DFT results

According to MACE-MPA-0 (machine-learned potential), Ga2GeO5 (space group C2/c) has a K0 of 145 GPa.